DFT results

crystal, symmetry, theory, result
PdLaP, P63/mmc, r2SCAN, total magnetic moment per atom 0.00 μB per atom
LiPH2Se2, C2/m, r2SCAN, average volume per atom 19.3 Å3/atom